* BaBe3Te4 (space group No. 40): r²SCAN+rVV10 density 5.06 g/cm³, energy above competing phases 89 meV/atom, cohesive energy 3.77 eV/atom